Computed values

Compound & Space group & Case & Method & γ$_{surf}$ [J/m^2] \\
\hline
CoNbGe$_2$ & P4/nmm, no. 129 & (101) slab, 13.5 Å thick & PBEsol & 1.91 \\